Computed values

Within DFT (PBEsol), TiO2:Ba,H (rutile, 1 Ba_Ti + 2 H_i in 16 f.u.) (space group P1, lowest-energy configuration sampled, fully relaxed at zero pressure, a ≤ b in the parent rutile frame) (remark: the same calculation in PBEsol on the r2SCAN+rVV10 structure missed its lab check; the rutile cell is partly reconstructed; the rutile cell can't hold a distortion that may lower it) is found to have an optical dielectric constant along the a axis of 6.35, a b-axis optical permittivity of 6.40 and a high-frequency relative permittivity parallel to the c axis of 7.39.
Within PBEsol on r2SCAN+rVV10 geometries, rutile-phase TiO2 with 7 substitutional Ge on the Ti sublattice per 8-formula-unit supercell (one quasi-random cell, stress-free, space group Immm, the ideal rutile cell's axes a ≤ b) (remark: this method missed its lab check) is found to have an optical dielectric constant along the a axis of 4.59, a b-axis optical permittivity of 4.59 and a high-frequency relative permittivity parallel to the c axis of 5.06.
Be-substituted rocksalt MgO (4 Be_Mg per 16-f.u. cell) (1 SQS cell, (111) film, biax. strain -2%, sp. gr. P1, a_pc ≤ b_pc ≤ c_pc) was studied in DFT (PBEsol) (remark: the same calculation in PBEsol on the r2SCAN+rVV10 structure missed its lab check; for one orientation of the dopants), where its optical dielectric constant along the a axis equals 3.19, its b-axis optical permittivity equals 3.18 and its high-frequency relative permittivity parallel to the c axis equals 3.19.
Within DFT (PBEsol), La-doped anatase TiO2 with 1 La on the Ti sublattice and 1 H at interstitial sites per 16 f.u. (lowest-energy configuration found, zero stress, space group Pm, axes of the ideal anatase cell with a ≤ b) (remark: the same calculation in PBEsol on the r2SCAN+rVV10 structure missed its lab check) is found to have an optical dielectric constant along the a axis of 6.42, a b-axis optical permittivity of 6.31 and a high-frequency relative permittivity parallel to the c axis of 5.85.
Within PBEsol on r2SCAN+rVV10 geometries, (La, Al) co-substituted perovskite SrTiO3 (1 La on Sr sites and 1 Al on Ti sites per 4 formula units) (lowest arrangement found, (001) film clamped to the lattice of LaNiO3, space group P2, pseudocubic axes a ≤ b) (remark: this method missed its lab check; for one orientation of the dopants) is found to have an optical dielectric constant along the a axis of 5.67, a b-axis optical permittivity of 5.80 and a high-frequency relative permittivity parallel to the c axis of 5.67.
Within PBEsol on r2SCAN+rVV10 geometries, N-doped rutile TiO2 (2 N on O sites and 1 O vacancy per 8 formula units) (lowest-energy atomic arrangement found, Imm2 after optimization at zero stress, referred to ideal rutile axes a ≤ b) (remark: this method missed its lab check) is found to have an optical dielectric constant along the a axis of 6.94, a b-axis optical permittivity of 6.94 and a high-frequency relative permittivity parallel to the c axis of 8.41.
a superlattice of alternating rutile TiO2 and SiO2 layers in the (001) orientation (7/1 cation-plane stacking, stress-free, C2/m symmetry, parent rutile axes (a ≤ b)) was studied in DFT (PBEsol) (remark: the same calculation in PBEsol on the r2SCAN+rVV10 structure missed its lab check), where its optical dielectric constant along the a axis equals 6.67, its b-axis optical permittivity equals 6.67 and its high-frequency relative permittivity parallel to the c axis equals 8.01.
rutile TiO2 with 1 Zr for Ti in 8 formula units ((110) film clamped to the lattice of RuO2, space group P1, the ideal rutile cell's axes a ≤ b) was studied in PBEsol on r2SCAN+rVV10 geometries (remark: this method missed its lab check; functionals give different space groups; for one orientation of the dopants), where its optical dielectric constant along the a axis equals 7.23, its b-axis optical permittivity equals 7.22 and its high-frequency relative permittivity parallel to the c axis equals 8.19.
perovskite CaHfO3 (stress-free, space group Pnma, pseudocubic axes a ≤ b ≤ c) was studied in DFT (PBEsol) (remark: the same calculation in PBEsol on the r2SCAN+rVV10 structure missed its lab check), where its optical dielectric constant along the a axis equals 4.39, its b-axis optical permittivity equals 4.46 and its high-frequency relative permittivity parallel to the c axis equals 4.46.
Within DFT-LDA, (La + Ta)-doped rutile TiO2 (8-f.u. cell, Ti sites substituted with 1 La and 1 Ta) (space group P1, lowest-energy configuration sampled, fully relaxed at zero pressure, a ≤ b in the parent rutile frame) (remark: the same calculation in PBEsol on the r2SCAN+rVV10 structure missed its lab check; the rutile cell is partly reconstructed) is found to have an optical dielectric constant along the a axis of 5.46, a b-axis optical permittivity of 5.52 and a high-frequency relative permittivity parallel to the c axis of 6.68.
a (111)-oriented rock-salt MgO/CaO superlattice (repeat unit of 1 + 1 cation layers, cell fully relaxed in R-3m, pseudocubic a, b, c from shortest to longest) was studied in DFT-LDA (remark: the same calculation in PBEsol on the r2SCAN+rVV10 structure missed its lab check), where its optical dielectric constant along the a axis equals 3.63, its b-axis optical permittivity equals 3.63 and its high-frequency relative permittivity parallel to the c axis equals 3.63.
the perovskite polymorph of BaTiO3 ((001) film coherently strained to SrRuO3, space group P4mm, pseudocubic axes with a ≤ b) was studied in DFT (PBEsol) (remark: the same calculation in PBEsol on the r2SCAN+rVV10 structure missed its lab check), where its optical dielectric constant along the a axis equals 6.32, its b-axis optical permittivity equals 6.32 and its high-frequency relative permittivity parallel to the c axis equals 5.42.
Within PBEsol on r2SCAN+rVV10 geometries, the Ruddlesden-Popper phase Sr2TiO4 with 1 Pb substituted for Sr in a cell of 4 formula units (stress-free, space group Cm, the ideal Ruddlesden-Popper cell's axes a ≤ b) (remark: this method missed its lab check) is found to have an optical dielectric constant along the a axis of 5.56, a b-axis optical permittivity of 5.51 and a high-frequency relative permittivity parallel to the c axis of 5.11.
the rock-salt polymorph of MgO (film orientation: (001), biaxial strain: -1%, SG: I4/mmm, axes: pseudocubic, a ≤ b) was studied in DFT (PBEsol) (remark: the same calculation in PBEsol on the r2SCAN+rVV10 structure missed its lab check), where its optical dielectric constant along the a axis equals 3.14, its b-axis optical permittivity equals 3.14 and its high-frequency relative permittivity parallel to the c axis equals 3.18.
Within PBEsol on r2SCAN+rVV10 geometries, anatase TiO2:Al,Cl (1 Al replacing Ti, 1 Cl replacing O, 16-formula-unit cell) (lowest-energy config. found, stress σ = 0, s.g. P1, ideal anatase axes a ≤ b) (remark: this method missed its lab check) is found to have an optical dielectric constant along the a axis of 6.66, a b-axis optical permittivity of 6.52 and a high-frequency relative permittivity parallel to the c axis of 6.10.
Within PBEsol on r2SCAN+rVV10 geometries, the perovskite polymorph of CaTiO3 ((111) film clamped to the lattice of SrRuO3, space group Pc, pseudocubic axes a ≤ b ≤ c) (remark: this method missed its lab check) is found to have an optical dielectric constant along the a axis of 6.06, a b-axis optical permittivity of 6.06 and a high-frequency relative permittivity parallel to the c axis of 5.87.
Within DFT-LDA, rutile TiO2 ((101) film strained 25% of the way to the lattice of RhO2, space group P21/c, the ideal rutile cell's axes) (remark: the same calculation in PBEsol on the r2SCAN+rVV10 structure missed its lab check) is found to have an optical dielectric constant along the a axis of 7.49, a b-axis optical permittivity of 7.44 and a high-frequency relative permittivity parallel to the c axis of 8.85.
a rutile cell of 8 TiO2 formula units with substitution of 1 In for Ti and 1 F for O (lowest-energy arrangement identified, zero stress, space group Cm (No. 8), axes of the ideal rutile cell with a ≤ b) was studied in DFT-LDA (remark: the same calculation in PBEsol on the r2SCAN+rVV10 structure missed its lab check), where its optical dielectric constant along the a axis equals 6.51, its b-axis optical permittivity equals 6.51 and its high-frequency relative permittivity parallel to the c axis equals 7.33.
Within DFT-LDA, rutile-phase TiO2 with 1 substitutional Zr on the Ti sublattice per 8-formula-unit supercell ((001) film biaxially strained by -2%, C2 structure, indexed on the parent rutile cell with a ≤ b) (remark: the same calculation in PBEsol on the r2SCAN+rVV10 structure missed its lab check) is found to have an optical dielectric constant along the a axis of 7.16, a b-axis optical permittivity of 7.16 and a high-frequency relative permittivity parallel to the c axis of 8.19.
Within DFT-LDA, the perovskite polymorph of SrZrO3 ((001) epilayer, 0% equibiaxial strain, Pnma, pseudocubic axes chosen so that a ≤ b) (remark: the same calculation in PBEsol on the r2SCAN+rVV10 structure missed its lab check) is found to have an optical dielectric constant along the a axis of 4.67, a b-axis optical permittivity of 4.64 and a high-frequency relative permittivity parallel to the c axis of 4.67.
anatase-type TiO2 with Ti-site co-doping by 2 Al and 1 Mo per 8 formula units (stress-free Cm phase, most stable arrangement tested, ideal anatase frame with a ≤ b) was studied in DFT-LDA (remark: the same calculation in PBEsol on the r2SCAN+rVV10 structure missed its lab check), where its optical dielectric constant along the a axis equals 5.97, its b-axis optical permittivity equals 5.96 and its high-frequency relative permittivity parallel to the c axis equals 5.73.
W-substituted SrTiO3 perovskite (1 W replacing Ti, 1 Sr vacancy, 4-f.u. cell) (zero-stress geometry in P1, lowest-energy atomic arrangement found, axes chosen so that a_pc ≤ b_pc ≤ c_pc) was studied in DFT (PBEsol) (remark: the same calculation in PBEsol on the r2SCAN+rVV10 structure missed its lab check), where its optical dielectric constant along the a axis equals 6.22, its b-axis optical permittivity equals 6.18 and its high-frequency relative permittivity parallel to the c axis equals 5.98.
Within DFT (PBEsol), anatase-type TiO2 with Ti-site co-doping by 2 La and 1 Mo per 8 formula units (lowest-energy config. found, stress σ = 0, s.g. P1, ideal anatase axes a ≤ b) (remark: the same calculation in PBEsol on the r2SCAN+rVV10 structure missed its lab check; the anatase cell is probably only metastable; the anatase cell is partly reconstructed) is found to have an optical dielectric constant along the a axis of 5.38, a b-axis optical permittivity of 5.70 and a high-frequency relative permittivity parallel to the c axis of 5.05.
Within PBEsol on r2SCAN+rVV10 geometries, Y-substituted CaTiO3 perovskite (2 Y replacing Ti, 1 O vacancy, 8-f.u. cell) (zero-stress geometry in P1, lowest-energy atomic arrangement found, axes chosen so that a_pc ≤ b_pc ≤ c_pc) (remark: this method missed its lab check) is found to have an optical dielectric constant along the a axis of 5.01, a b-axis optical permittivity of 4.92 and a high-frequency relative permittivity parallel to the c axis of 4.75.